Within PBEsol on r2SCAN geometries, Mn diffusion via vacancies in cubic zirconium(IV) carbide (ZrC) in No. 225 (occupying the C lattice site, associated with a missing C atom) is found to have a Mn magnetic moment at the saddle point of 1.71 Bohr magnetons.